r2SCAN predicts that P substituting for C (next to 4 Si) in Ge3Si11C2 [P1] (1 in 4) has a unit-cell parameter a of 3.736 angstrom, a cell length b of 6.423 angstrom, a lattice constant c of 12.80 angstrom, an average distance from the dopant site to its 4 nearest neighbors of 2.346 angstrom and an atomic volume change ΔΩ/Ω_0 of 3.446 %.

r2SCAN gives a Mo_Ga center (4-fold site) in alpha-Ga4GeO8 (25% Mo-doped) a unit-cell parameter a of 12.08 angstrom, a cell length b of 2.907 angstrom, a lattice constant c of 9.867 angstrom, an average distance from the dopant site to its 4 nearest neighbors of 1.996 angstrom and an atomic volume change ΔΩ/Ω_0 of 0.911 %.

PBEsol gives a P_As center (9-fold site) in HfCo6As4 [No. 187] (sublattice concentration 1/12) a unit-cell parameter a of 6.663 angstrom, a lattice constant c of 3.533 angstrom, an average distance from the dopant site to its 9 nearest neighbors of 2.279 angstrom and an atomic volume change ΔΩ/Ω_0 of -1.040 %.

HSE06 gives a Se_I center (site 3 of 3) in CuInBrI3 [No. 1] (sublattice concentration 1/15) a unit-cell parameter a of 6.458 angstrom, a cell length b of 6.597 angstrom, a lattice constant c of 7.300 angstrom, an average distance from the dopant site to its 2 nearest neighbors of 2.416 angstrom and an atomic volume change ΔΩ/Ω_0 of -1.321 %.

r2SCAN predicts that an As_Sb center in Ti2SbS [No. 160] (sublattice concentration 1/16) has a unit-cell parameter a of 3.561 angstrom, a lattice constant c of 19.29 angstrom, an average distance from the dopant site to its 6 nearest neighbors of 2.722 angstrom and an atomic volume change ΔΩ/Ω_0 of -0.587 %.

r2SCAN predicts that a Lu_Ba center (12-fold site) in Ba3SrNb2O9 [No. 164] (sublattice concentration 1/9) (remark: doubtful: the cell's symmetry or starting geometry may have kept it from a lower structure) has a unit-cell parameter a of 5.969 angstrom, a lattice constant c of 7.386 angstrom, an average distance from the dopant site to its 12 nearest neighbors of 2.789 angstrom and an atomic volume change ΔΩ/Ω_0 of -3.045 %.

r2SCAN+D3(BJ) predicts that a Sn_Se center in beta-gallium selenide [No. 194] (sublattice concentration 1/16) has a unit-cell parameter a of 3.743 angstrom, a lattice constant c of 16.49 angstrom, an average distance from the dopant site to its 3 nearest neighbors of 2.779 angstrom and an atomic volume change ΔΩ/Ω_0 of 1.770 %.

Experiment gives Ge3N4 (P31c) a = 8.196, c = 5.93 Å (α). HSE06 predicts that α-germanium nitride has a unit-cell parameter a of 8.209 angstrom and a lattice constant c of 5.935 angstrom.

r2SCAN predicts that Al substituting for Mn in FrMnCl3 [P63/mmc] (1 in 6) has a unit-cell parameter a of 7.430 angstrom, a lattice constant c of 6.109 angstrom, an average distance from the dopant site to its 6 nearest neighbors of 2.334 angstrom and an atomic volume change ΔΩ/Ω_0 of -1.865 %.

r2SCAN gives Pd2SnP [No. 62] a unit-cell parameter a of 13.86 angstrom, a cell length b of 3.721 angstrom, a lattice constant c of 5.513 angstrom, a crystal density of 8.473 g/cm³, an average nearest-neighbor distance of 2.470 angstrom and a closest atom–atom distance of 2.373 angstrom.

HSE06 predicts that SrCaMgPAs [No. 36] has a unit-cell parameter a of 4.310 angstrom, a cell length b of 16.63 angstrom and a lattice constant c of 7.259 angstrom.

r2SCAN gives Hf4NiSn [No. 124] a unit-cell parameter a of 6.637 angstrom and a lattice constant c of 5.483 angstrom.

r2SCAN gives Ag3CuZn12 [No. 123] a unit-cell parameter a of 3.873 angstrom and a lattice constant c of 15.35 angstrom.

r2SCAN predicts that a Nb_Ge center in pyrite-type GeN2 [No. 205] (sublattice concentration 1/16) has a unit-cell parameter a of 4.709 angstrom, an average distance from the dopant site to its 6 nearest neighbors of 2.112 angstrom and an atomic volume change ΔΩ/Ω_0 of 2.003 %.

r2SCAN gives a Pb_In center in Pt3In [No. 12] (sublattice concentration 1/8) a unit-cell parameter a of 5.796 angstrom, a cell length b of 5.797 angstrom, a lattice constant c of 8.317 angstrom, an average distance from the dopant site to its 12 nearest neighbors of 2.883 angstrom and an atomic volume change ΔΩ/Ω_0 of 0.726 %.

r2SCAN predicts that a Zn_In center in Y3Ru2In [No. 123] (sublattice concentration 1/4) has a unit-cell parameter a of 3.462 angstrom, a lattice constant c of 10.83 angstrom, an average distance from the dopant site to its 14 nearest neighbors of 3.353 angstrom and an atomic volume change ΔΩ/Ω_0 of -1.384 %.

r2SCAN gives FeGa5 [No. 140] a unit-cell parameter a of 6.331 angstrom and a lattice constant c of 9.557 angstrom.

r2SCAN predicts that Na substituting for Sn in pyrite-type SnO2 [Pa-3] (1 in 8) has a unit-cell parameter a of 5.151 angstrom, an average distance from the dopant site to its 6 nearest neighbors of 2.267 angstrom and an atomic volume change ΔΩ/Ω_0 of 2.482 %.

r2SCAN predicts that Ti3GeO8 [No. 65] has a unit-cell parameter a of 6.428 angstrom, a cell length b of 6.440 angstrom and a lattice constant c of 5.878 angstrom.

r2SCAN predicts that BeCd3Zn2Te6 [No. 1] has a unit-cell parameter a of 4.381 angstrom, a cell length b of 7.271 angstrom and a lattice constant c of 11.74 angstrom.

r2SCAN predicts that Zr4WZn3 [P4/mmm] has a unit-cell parameter a of 3.366 angstrom and a lattice constant c of 13.14 angstrom.

HSE06 gives Ga substituting for Bi in Ba2BiTaO6 [C2/m] (1 in 4) a unit-cell parameter a of 10.45 angstrom, a cell length b of 6.052 angstrom and a lattice constant c of 6.129 angstrom.

r2SCAN gives Cs2PdTe2 [No. 55] a unit-cell parameter a of 7.002 angstrom, a cell length b of 13.43 angstrom and a lattice constant c of 4.098 angstrom.

r2SCAN gives ordered In0.5Ga0.5F3 [No. 148] a unit-cell parameter a of 5.103 angstrom, a lattice constant c of 13.82 angstrom, a crystal density of 4.773 g/cm³, an average nearest-neighbor distance of 1.913 angstrom and a closest atom–atom distance of 1.889 angstrom.

r2SCAN predicts that a Mg_Li center in NaLiZnO2 [No. 12] (sublattice concentration 1/6) has a unit-cell parameter a of 11.35 angstrom, a cell length b of 3.201 angstrom, a lattice constant c of 6.940 angstrom, an average distance from the dopant site to its 4 nearest neighbors of 1.949 angstrom and an atomic volume change ΔΩ/Ω_0 of 5.247 %.

HSE06 predicts that Rb2Ag2ZrSe2Te2 [No. 5] has a unit-cell parameter a of 6.450 angstrom, a cell length b of 14.56 angstrom and a lattice constant c of 6.437 angstrom.

r2SCAN gives Sr4FeSbO8 [Cmmm] (remark: not the ground state) a unit-cell parameter a of 5.603 angstrom, a cell length b of 12.58 angstrom and a lattice constant c of 5.601 angstrom.

r2SCAN gives an Al_Zn center in BaSr4Zn [No. 123] (sublattice concentration 1/4) a unit-cell parameter a of 4.074 angstrom, a lattice constant c of 17.51 angstrom, an average distance from the dopant site to its 8 nearest neighbors of 3.432 angstrom and an atomic volume change ΔΩ/Ω_0 of 0.730 %.

r2SCAN gives a Cr_Zn center (site 3 of 3) in 6H-zinc sulfide (sublattice concentration 1/18) a unit-cell parameter a of 3.810 angstrom, a lattice constant c of 18.77 angstrom, an average distance from the dopant site to its 4 nearest neighbors of 2.384 angstrom and an atomic volume change ΔΩ/Ω_0 of 0.484 %.

r2SCAN gives Ga4PAs2Bi [No. 115] a unit-cell parameter a of 4.081 angstrom, a lattice constant c of 11.59 angstrom, a crystal density of 5.751 g/cm³, an average nearest-neighbor distance of 2.475 angstrom and a Bi–neighbour distance averaged over the 4 closest atoms of 2.660 angstrom.

r2SCAN gives BaPt3Cu2 [No. 191] a unit-cell parameter a of 5.518 angstrom and a lattice constant c of 4.101 angstrom.

r2SCAN gives Co3Ni2Cu2 [No. 160] a unit-cell parameter a of 2.474 angstrom and a lattice constant c of 43.08 angstrom.